crystal, system, theory, remark, classical turning point at 1 eV [Å], classical turning point at 3 eV [Å], classical turning point at 10 eV [Å], classical turning point at 30 eV [Å], classical turning point at 100 eV [Å]
silicon–hafnium neutral-atom pair in isolation, "lowest state found, head-on (180° c.m. scattering), c.m. energies", scalar-relativistic Hartree-Fock, "not checked against measurements; lacks spin-orbit coupling, which matters here", 2.001, 1.844, 1.596, 1.331, 1.046